{"formula": "KV₂InF₁₀", "sg": "Pmma, orthorhombic", "xc": "PBE+U", "maximum atom-resolved spin moment [μ_B]": 1.900}
{"formula": "SiSn", "sg": "P3̄m1, trigonal", "xc": "DFT-PBEsol", "density ρ [g/cm^3]": 4.605, "⟨dNN⟩ [Å]": 2.533, "lattice constant a [Å]": 4.150, "lattice constant c [Å]": 7.099, "⟨dNN⟩ (Sn site, 4-fold coordination) [Å]": 2.691}
{"formula": "Zn₆S₃SeTe₂", "sg": "P3m1, trigonal", "xc": "Stillinger-Weber (force field)", "B0 [GPa]": 100}
{"formula": "B₂NP", "sg": "C2/m, monoclinic", "case": "at 0.5 GPa", "xc": "PBE+D3(BJ)", "lattice constant a [Å]": 14.10, "unit cell dimension b [Å]": 2.819, "lattice constant c [Å]": 5.031, "density ρ [g/cm^3]": 2.344, "⟨dNN⟩ [Å]": 1.557, "min. N–1NN distance [Å]": 1.453}
{"formula": "YGaAlN₃", "sg": "Imm2, orthorhombic", "xc": "DFT-PBE", "hole conductivity effective mass (directional harmonic mean) [m₀]": 0.423}
{"formula": "HfZrSi₃", "sg": "Cc, monoclinic", "case": "-3.6% biaxial strain in the (001) plane", "xc": "DFT-r2SCAN", "average volume per atom [Å³ per atom]": 16}
{"formula": "InGa₂AlAs₄", "sg": "Pm, monoclinic", "case": "on the lattice of InGa2AlP4", "xc": "DFT (LDA)", "calculated band-gap energy [eV]": 0.7}
{"formula": "LiScCo₄Se₈", "sg": "F4̄3m, cubic", "xc": "DFT-PBEsol", "B0 [GPa]": 82}
{"formula": "Zr₃Mo₃GaSn", "sg": "R3, rhombohedral", "xc": "RPBE", "electronic DOS in a window of about ±0.2 eV centered on the Fermi energy [states/eV per atom]": 1.115}
{"formula": "LiVF3", "sg": "P63/mmc", "case": "on the lattice of LiTaF3", "xc": "DFT-HSE06", "maximum atom-resolved spin moment [μ_B]": 2.321}
{"formula": "Ga₂TeS", "sg": "R3̄m, rhombohedral", "xc": "MACE-MPA-0 (machine-learned potential)", "elastic stiffness coefficient c44 [GPa]": 26.69}
{"formula": "GaInPSb", "sg": "R3m", "xc": "revPBE+D3", "average volume per atom [Å³ per atom]": 27}